DFT results

Ru in P63/mmc, slip by 1/3[1-100] on (0001), under 2% tensile biaxial strain in the plane by LDA on r2SCAN geometries (remark: not checked against measurements) → unstable stacking fault energy (relaxed only along the normal) 1102 mJ/m², fault energy after the whole slip (relaxed only along the normal) 754 mJ/m²
bare molybdenum(110), bis(acetylacetonato)dioxomolybdenum adsorbed, 1.54 nm² cell by RPBE//r2SCAN+rVV10 (remark: not checked against measurements; the adsorbed molecule has a nearly broken bond) → molecular adsorption energy (negative if bound) -2.37 eV
non-crystalline InGaZnO4, O atom (bonded to 2 In, 1 Ga and 1 Zn; 3.54 Å from the defect) at an O vacancy (charge 0; the missing O was bonded to 2 In and 2 Ga; nearest metals In at 1.6 Å, Ga at 2.0 Å, Ga at 2.4 Å, In at 2.6 Å and Zn at 2.9 Å) by HSE06 on r2SCAN geometries (remark: such values missed their lab check; a learned potential made the glass) → quadrupole coupling C_Q of ¹⁷O -1.88 MHz
non-crystalline In2O3, O atom (of those within 4 Å) whose 1s level changes most at an O vacancy (charge +2) by LAK with a full core hole on r2SCAN geometries (remark: such values missed their lab check; a learned potential made the glass; some sites aren't minima in HSE06; some sites include a lasting rearrangement of the glass) → onset of the O K-edge absorption (where the cross-section reaches 0.25 Mb, with 1 eV broadening, calibrated to ZnO's measured peak, mean over 16 sites) 531.14 eV, onset of the O K-edge absorption (where the cross-section reaches 0.25 Mb, with 1 eV broadening, calibrated to ZnO's measured peak, lowest of 16 sites) 530.49 eV, onset of the O K-edge absorption (where the cross-section reaches 0.25 Mb, with 1 eV broadening, calibrated to ZnO's measured peak, highest of 16 sites) 532.00 eV, scatter (1σ) of the onset of the O K-edge absorption (over 16 sites) 0.38 eV, onset of the O K-edge absorption (where the cross-section reaches 0.25 Mb, with 1 eV broadening, calibrated to ZnO's measured peak, mean over the 9 sites where it's bonded to 3 In) 530.99 eV, onset of the O K-edge absorption (where the cross-section reaches 0.25 Mb, with 1 eV broadening, calibrated to ZnO's measured peak, mean over the 7 sites where it's bonded to 4 In) 531.33 eV
pair of neutral Cl and Hf atoms in vacuum, lowest electronic state found, head-on collision, by centre-of-mass energy by scalar-relativistic r2SCAN (remark: not checked against measurements) → distance of closest approach (at 300 eV) 0.818 Å, distance of closest approach (at 1000 eV) 0.583 Å, distance of closest approach (at 3000 eV) 0.4138 Å
amorphous indium gallium zinc oxide with an atomic ratio of In:Ga:Zn = 3:1:1, In atom (bonded to 5 O; to 6 O without the defect; 2.65 Å from the defect) at an O vacancy (charge +2; the missing O was bonded to 4 In; nearest metals In at 2.4 Å, Ga at 2.4 Å, In at 2.6 Å, In at 2.7 Å and In at 2.7 Å) by DFT-r2SCAN (remark: such values missed their lab check, which had only other elements; a learned potential made the glass; the structure isn't a minimum in HSE06) → quadrupole coupling C_Q of ¹¹⁵In 204 MHz, field-gradient asymmetry η 0.46
bare (100)-oriented silicon surface with asymmetric dimers in a primitive (2×2) pattern, Si atom (in H8NSi3; bonded to 3 H and N; Si-N 1.70 Å) of reacted trisilylamine (split into H8NSi3 (on Si) and H (on Si)), coverage 0.85 per nm² by PBEsol ΔSCF on r2SCAN+rVV10 geometries (remark: not checked against measurements; other products may be lower) → core-level Si 2p3/2 binding-energy shift (relative to Si bonded to 3 H and N in gaseous SiH3(NSi2H6)) -0.69 eV
gaseous GaMe2(NMe2), name: (dimethylamido)dimethylgallium by binary-encounter-Bethe (BEB) theory on Hartree-Fock orbitals with an ωB97M-V threshold (remark: not checked against measurements) → total electron-impact ionization cross section at 8 eV 0.0215 Å², total electron-impact ionization cross section at 10 eV 0.425 Å², total electron-impact ionization cross section at 12 eV 1.01 Å², total electron-impact ionization cross section at 15 eV 2.31 Å², total electron-impact ionization cross section at 20 eV 6.04 Å², total electron-impact ionization cross section at 30 eV 11.4 Å²
freestanding (111)-oriented nonpolar Pbcn ZrO2 thin film with a thickness of 5 cation layers, indexed on a 5.0 × 5.6 × 5.2 Å cell, with 4 H2O taken up on each face per 48 Å² cell by r2SCAN+rVV10 (remark: not checked against measurements; the Pbcn crystal isn't quite a minimum) → mean cation Bader charge in cation layer 1 (counted from the surface, mean of both faces) 2.69 e, mean cation Bader charge in cation layer 2 (counted from the surface, mean of both faces) 2.69 e, mean cation Bader charge in cation layer 3 (counted from the surface, mean of both faces) 2.69 e
isolated system of two neutral oxygen atoms, lowest electronic state found, relative to the separate atoms by scalar-relativistic LDA (remark: not checked against measurements) → interaction energy (0.07 Å apart) 8405.7 eV, interaction energy (0.1 Å apart) 5015.4 eV, interaction energy (0.125 Å apart) 3517.8 eV, interaction energy (0.15 Å apart) 2576.4 eV, interaction energy (0.2 Å apart) 1519.5 eV, interaction energy (0.25 Å apart) 989.4 eV
fluorinated α-Al2O3(0001) with 10.2 F/nm², reaction AlH2* + F* → Al vacancy + AlH2F(g) at a top Al atom (originally bonded to 3 F and 3 O), in a rebuilt form of the surface, 1.37 nm² cell by RPBE//r2SCAN+rVV10 (remark: not checked against measurements; a state may be metastable; the starting site has a lower form; the surface has many rebuilt forms, and lower ones may exist) → desorption energy of the etch product 2.31 eV
Y2Cu2In in P4/mbm, #127, r2SCAN structure by r2SCAN + SOC + Boltzmann transport with a constant mean free path (remark: the same calculation in r2SCAN missed its lab check) → ordinary weak-field Hall coefficient at 295 K (negative if electron-like) (field along a) 0.688 ×10⁻¹⁰ m³/C, ordinary weak-field Hall coefficient at 295 K (negative if electron-like) (field along c) 2.04 ×10⁻¹⁰ m³/C, ordinary weak-field Hall coefficient at 295 K (negative if electron-like) (averaged over directions) 1.14 ×10⁻¹⁰ m³/C
interstitial H near the Si3N4/Al0.25Ga0.75N interfaces on both polar faces, 1.2 Å into the Al0.25Ga0.75N from interface 1, the metal face, (0001), of Al0.25Ga0.75N against Si3N4, bonded to 1 N at charge +1, bonded to 2 Al + 1 Ga at charge -1 by HISS (remark: one site in one model; its depth differs with its charge; the same calculation in HSE06 missed its lab check) → transition level above valence band of Al0.25Ga0.75N (+1/-1) 3.51 eV
dissociative (e,2e) reaction of gas-phase SeOBr leading to neutral SeBr and the O⁺ ion by B2GP-PLYP-D3(BJ)//ωB97X-D3(BJ) (remark: not checked against measurements) → thermochemical threshold energy at 0 K 17.43 eV
ruthenium monosilicide in Pm-3m, #221, Co(Ru) defect by DFT-PBEsol (remark: not checked against measurements; it's magnetic in only some functionals) → formation energy relative to that of Co's most stable site (extreme Ru-rich limit, where a native defect costs no energy) 0.00 eV, formation energy relative to that of Co's most stable site (extreme Si-rich limit, where a native defect costs no energy) 0.00 eV, formation energy relative to that of Co's most stable site (chemical potentials midway between their two extremes) 0.00 eV
cleavage of the HOPHO2–H bond in gas-phase H3PO3, parent molecule: phosphonic acid by CCSD(T)//ωB97X-D3(BJ) (remark: not checked against measurements) → bond dissociation energy at 0 K 4.96 eV